Q: What does HSE06 give for the (Va_C–Mg_Si) defect complex in 4H-silicon carbide (4H polytype, charge -1, spin 1/2, on the hexagonal site of C and the quasi-cubic site of Si, about Cs symmetry, nucleus: Si with 4 C at 1.88 to 1.89 Å, 3.01 Å from the atom with the most spin) (remark: the isotropic part lacks core polarization)?
A: The isotropic ²⁹Si hyperfine coupling a is -28.8 MHz and the axial ²⁹Si hyperfine coupling b (A∥ = a + 2b) is -2.66 MHz.